DFT results

| formula | space group | system | theory | remark | electron effective mass m* [m_e] |
|---|---|---|---|---|---|
| AlFe₃O₆ | R3 | - | revPBE | doubtful | 3.20 |
| Ta2O5 | Cm | +1.6% uniaxial strain along [001] | r²SCAN | - | 2.29 |
| thenardite (Na2SO4) | Fddd | - | GGA-PBEsol | - | 0.52 |
| CaMg₂Bi₂ | P-3m1 | +1% biaxial strain in the (0001) plane, other dimensions held | GGA-PBE | - | 0.04 |